Computed values

rev-vdW-DF2 predicts that the band of the Si-O stretch of OH bonded to La and Si (2 modes per cell) at the reacting site before the step La-O-H* + Hf(NMe2)4 → La-O-Hf(NMe2)3* + HNMe2 (earlier: LaCp3 binds at O-H and loses Cp as CpH, then H2O replaces the grafted group's Cp with OH, releasing CpH (twice)) on hydroxylated α-cristobalite SiO$_{2}$(101) (single silanols, 4.9 OH/nm²) (1.6 nm² cell) (remark: such values missed their lab check in r2SCAN+rVV10; other bonds also changed, which the equation doesn't show) has a harmonic wavenumber (intensity-weighted mean) of 915 cm-1.